Calculated properties

Q: What does r2SCAN ΔSCF on r2SCAN+rVV10 geometries give for a surface Ti atom (bonded to 5 O, and to C of the adsorbate; 0.7 Å below the adsorbate-free surface's top heavy atom; one of 2 alike) beside intact adsorbed MgCp2 on clean anatase TiO$_2$(101) (coverage 0.86 per nm²) (remark: its lab check passed, but had no case like this; partly dissociated, with a bond stretched by over 18%; its calibration, in a metal, may not carry over; less sure, as electrons probably drifted into a level that the hole pulls down; less sure for a transition metal in a compound)?
A: The Ti 2p3/2 BE (vs. E$_{vac}$ of the adsorbate-free surface, one-point calibration to experiment) is 462.93 eV.